Computed values

| formula | space group | theory | result |
|---|---|---|---|
| Rh4LuYb | No. 216 | DFT (r2SCAN) | electrons per atom (filled shells, Lu 4f) 14; band centre from the Fermi level (filled shells, Lu 4f) -4.78 eV; electrons per atom (filled shells, Rh 4d) 8.2; band centre from the Fermi level (filled shells, Rh 4d) -2.53 eV |
| LaMgInBi3 | P21/m | r²SCAN+rVV10 | electrons per atom (filled shells, La 5d) 2.0; electrons per atom (filled shells, La 4f) 0.2; band centre from the Fermi level (filled shells, La 4f) -1.62 eV; electrons per atom (filled shells, In 5s) 1.2; band centre from the Fermi level (filled shells, In 5s) -5.87 eV; electrons per atom (filled shells, In 5p) 1.8 |
| Na2SrCeBr8 | P2/m | r²SCAN+rVV10 | electrons per atom (filled shells, Ce 5d) 2.0; electrons per atom (filled shells, Ce 4f) 1.0; band centre from the valence band top (filled shells, Ce 4f) -1.44 eV; electrons per atom (filled shells, Br 4p) 5.5; band centre from the valence band top (filled shells, Br 4p) -1.56 eV |
| ZrSnF6 | Fm-3m | DFT (r2SCAN) | electrons per atom (filled shells, Zr 4d) 1.5; band centre from the valence band top (filled shells, Zr 4d) -4.80 eV; electrons per atom (filled shells, Sn 5s) 1.9; band centre from the valence band top (filled shells, Sn 5s) -2.78 eV; electrons per atom (filled shells, Sn 5p) 0.6; band centre from the valence band top (filled shells, Sn 5p) -4.92 eV |
| V3UO10 | No. 2 | r²SCAN+U | electrons per atom (filled shells, U 6d) 1.6; band centre from the valence band top (filled shells, U 6d) -4.42 eV; electrons per atom (filled shells, U 5f) 2.6; band centre from the valence band top (filled shells, U 5f) -2.87 eV; electrons per atom (filled shells, V 3d) 2.8; band centre from the valence band top (filled shells, V 3d) -4.59 eV |
| Pd2Ni2Zr2HfSb4 | No. 6 | DFT (r2SCAN) | electrons per atom (filled shells, Pd 4d) 9.3; band centre from the Fermi level (filled shells, Pd 4d) -3.60 eV; electrons per atom (filled shells, Sb 5s) 1.5; band centre from the Fermi level (filled shells, Sb 5s) -10.39 eV; electrons per atom (filled shells, Sb 5p) 3.6; band centre from the Fermi level (filled shells, Sb 5p) -3.83 eV |
| C20H12Cd3N2O12 | No. 2 | r²SCAN+rVV10 | electrons per atom (filled shells, C 2p) 2.5; band centre from the valence band top (filled shells, C 2p) -5.31 eV; electrons per atom (filled shells, O 2p) 4.8; band centre from the valence band top (filled shells, O 2p) -3.68 eV |
| RhNi3La2 | No. 166 | DFT (r2SCAN) | electrons per atom (filled shells, Rh 4d) 8.3; band centre from the Fermi level (filled shells, Rh 4d) -2.69 eV |
| Mg4In7Bi | C2/m | DFT (r2SCAN) | electrons per atom (filled shells, Bi 6p) 3.5; band centre from the Fermi level (filled shells, Bi 6p) -2.78 eV |
| Sr5La6Ta4O24 | C2/c | DFT (r2SCAN) | electrons per atom (filled shells, La 5d) 1.1; band centre from the valence band top (filled shells, La 5d) -2.37 eV; electrons per atom (filled shells, La 4f) 0.2; band centre from the valence band top (filled shells, La 4f) -1.43 eV; electrons per atom (filled shells, Ta 5d) 2.3; band centre from the valence band top (filled shells, Ta 5d) -3.23 eV |
| Ga2SiF6 | Pnnm | DFT (r2SCAN) | electrons per atom (filled shells, F 2p) 5.6; band centre from the valence band top (filled shells, F 2p) -4.73 eV |
| Nb2CaO6 | No. 55 | DFT (r2SCAN) | electrons per atom (filled shells, Nb 4d) 2.5; band centre from the valence band top (filled shells, Nb 4d) -3.69 eV; electrons per atom (filled shells, O 2p) 4.9; band centre from the valence band top (filled shells, O 2p) -2.26 eV |
| InCo2Ho | No. 51 | DFT (r2SCAN) | electrons per atom (filled shells, In 5p) 2.4; band centre from the Fermi level (filled shells, In 5p) -2.83 eV |
| CsRbNpO4 | I4mm | r²SCAN+U | electrons per atom (filled shells, Cs 5p) 5.9; band centre from the valence band top (filled shells, Cs 5p) -7.13 eV; electrons per atom (filled shells, Rb 4p) 5.9; band centre from the valence band top (filled shells, Rb 4p) -9.84 eV; electrons per atom (filled shells, Np 6d) 1.7; band centre from the valence band top (filled shells, Np 6d) -3.07 eV |
| C4H4CdN6S4 | No. 15 | r²SCAN+rVV10 | electrons per atom (filled shells, H 1s) 0.5; band centre from the valence band top (filled shells, H 1s) -8.42 eV; electrons per atom (filled shells, S 3p) 4.2; band centre from the valence band top (filled shells, S 3p) -3.25 eV |
| HfTlH2Cl8 | No. 12 | r²SCAN+rVV10 | electrons per atom (filled shells, Cl 3p) 5.3; band centre from the Fermi level (filled shells, Cl 3p) -2.74 eV |
| NpBa2Rb3Se6 | No. 12 | r²SCAN+rVV10 | electrons per atom (filled shells, Rb 4p) 6.0; band centre from the valence band top (filled shells, Rb 4p) -10.42 eV; electrons per atom (filled shells, Ba 5p) 6.0; band centre from the valence band top (filled shells, Ba 5p) -12.06 eV; electrons per atom (filled shells, Np 6d) 2.5; electrons per atom (filled shells, Np 5f) 3.9 |
| Sm2NBr2Cl | No. 12 | r²SCAN+rVV10 | electrons per atom (filled shells, Sm 5d) 1.6; band centre from the valence band top (filled shells, Sm 5d) -2.50 eV; electrons per atom (filled shells, N 2p) 4.1; band centre from the valence band top (filled shells, N 2p) -1.02 eV; electrons per atom (filled shells, Br 4p) 5.3; band centre from the valence band top (filled shells, Br 4p) -2.54 eV |
| Hf4ScP5 | No. 166 | DFT (r2SCAN) | electrons per atom (filled shells, Sc 3d) 1.9; band centre from the Fermi level (filled shells, Sc 3d) -3.44 eV; electrons per atom (filled shells, Hf 5d) 3.1; electrons per atom (filled shells, P 3p) 3.9; band centre from the Fermi level (filled shells, P 3p) -4.29 eV |
| Sn2PtIrLa | No. 129 | DFT (r2SCAN) | electrons per atom (filled shells, La 5d) 2.0; band centre from the Fermi level (filled shells, La 5d) -2.41 eV; electrons per atom (filled shells, La 4f) 0.2; band centre from the Fermi level (filled shells, La 4f) -1.75 eV; electrons per atom (filled shells, Ir 5d) 8.2; band centre from the Fermi level (filled shells, Ir 5d) -2.48 eV |
| C28H18N6O10Zn2 | P-1 | r²SCAN+rVV10 | electrons per atom (filled shells, Zn 3d) 9.9; band centre from the valence band top (filled shells, Zn 3d) -4.97 eV; electrons per atom (filled shells, C 2p) 2.6; band centre from the valence band top (filled shells, C 2p) -5.30 eV; electrons per atom (filled shells, O 2p) 4.7; band centre from the valence band top (filled shells, O 2p) -3.82 eV |
| Cu3RhY2Ge4 | No. 115 | DFT (r2SCAN) | electrons per atom (filled shells, Y 4d) 2.1; band centre from the Fermi level (filled shells, Y 4d) -2.72 eV; electrons per atom (filled shells, Rh 4d) 8.4; band centre from the Fermi level (filled shells, Rh 4d) -2.75 eV; electrons per atom (filled shells, Cu 3d) 9.7; band centre from the Fermi level (filled shells, Cu 3d) -3.78 eV |
| Sn2Sc6ON | No. 225 | DFT (r2SCAN) | electrons per atom (filled shells, Sc 3d) 1.9; band centre from the Fermi level (filled shells, Sc 3d) -2.44 eV; electrons per atom (filled shells, Sn 5s) 1.4; band centre from the Fermi level (filled shells, Sn 5s) -8.65 eV; electrons per atom (filled shells, Sn 5p) 3.4; band centre from the Fermi level (filled shells, Sn 5p) -3.21 eV |
| CsRb3Zn2Pb2 | Pm | DFT (r2SCAN) | electrons per atom (filled shells, Pb 6s) 1.8; band centre from the valence band top (filled shells, Pb 6s) -8.04 eV; electrons per atom (filled shells, Pb 6p) 4.0; band centre from the valence band top (filled shells, Pb 6p) -1.05 eV |